Computed values

* rock salt Al0.67Sc0.33N with B on 8.33% of the cation sites, stress-free, one quasi-random Al28Sc16B4N48 cell: r2SCAN+rVV10 effective coordination number of nitrogen 4.5, mean N bond length 1.953 Å